Calculated properties

Compound, Symmetry, System, Functional, Remark, "Relaxation volume (charge +1, Fermi level at the valence band top) [Å³]", "Relaxation volume (charge +1, Fermi level at the conduction band bottom) [Å³]"
zinc-blende GaAs, F-43m, "interstitial Mn, in the lowest form on its migration path", HSE06, a rival form or path lies close; the same calculation in r2SCAN missed its lab check, 17.3, 36.1
beta-gallium sesquioxide, -, "Ga-site Zr adjacent to Ga-site Ca, lowest formation energy configuration for each q", DD-r²SCAN, not checked against measurements, 22.0, 29.2